DFT results

| crystal | symmetry | theory | total magnetic moment per atom [μ_B/atom] |
|---|---|---|---|
| Tl2UGeSe4 | P2/m | r2SCAN+rVV10 | 0.00 |